With r2SCAN+rVV10, we obtain for rock-salt ZnS doped with 50 at.% Mg (cation basis) (zero stress, one Zn24Mg24S48 special quasirandom structure (SQS)) an effective coordination number of Zn of 6.0, a mean bond length of Zn of 2.540 Å, an effective coordination number of Mg of 6.0, a mean bond length of Mg of 2.577 Å, an effective coordination number of S of 6.0 and a mean bond length of S of 2.558 Å.